{"formula": "tetragonal intermetallic TiNbIr6", "sg": "P4/mmm", "case": "(112) slab", "xc": "learned potential, on a structure that it relaxed and DFT didn't", "ΔE_H* (MLFF energy and relaxation, not DFT-relaxed) [eV]": -0.80, "OH adsorption energy from a machine learning potential (structure relaxed with that potential, not DFT) [eV]": -0.69, "machine-learning force field (MLFF) ΔE_ads(H) − ΔE_ads(OH) after MLFF relaxation with no DFT refinement [eV]": -0.11}
{"formula": "NbCoAs", "sg": "Pnma", "case": "(010) surface", "xc": "learned potential, on a structure that it relaxed and DFT didn't", "ΔE_H* (MLFF energy and relaxation, not DFT-relaxed) [eV]": -1.08, "ΔE_N* (MLFF energy and relaxation, not DFT-relaxed) [eV]": -2.23, "MLIP-predicted adsorption energy difference (H minus N) at the MLIP-optimized geometry without DFT reoptimization [eV]": 1.14}